Computed values

formula; system; theory; remark; result
amorphous InGaZnO4 (a-InGaZnO4); "O atom (bonded to 1 In, 1 Ga and 2 Zn; to 1 In, 2 Ga and 1 Zn without the defect; 3.52 Å from the defect) at an O vacancy holding two H (charge +2; as one H on metal and a hydroxyl; the missing O was bonded to 2 In and 1 Zn; nearest metals In at 2.0 Å, In at 2.3 Å, Zn at 2.7 Å, Ga at 3.4 Å and Ga at 3.6 Å)"; r2SCAN; "such values missed their lab check; a learned potential made the glass; the structure isn't a minimum in HSE06"; "¹⁷O QCC (C_Q) -2.68 MHz; EFG asymmetry parameter η 0.79"
amorphous In-Ga-Zn oxide (In:Ga:Zn = 5:1:3); "O atom (bonded to 2 In, 1 Ga and 1 Zn; 2.82 Å from the defect) at an O vacancy holding two H (charge +2; as one H on metal and a hydroxyl; the missing O was bonded to 3 In and 1 Ga; nearest metals Ga at 1.8 Å, In at 2.3 Å, In at 2.3 Å, In at 2.3 Å and In at 3.5 Å)"; LAK on r2SCAN geometries; "such values missed their lab check; a learned potential made the glass"; ¹⁷O QCC (C_Q) 2.13 MHz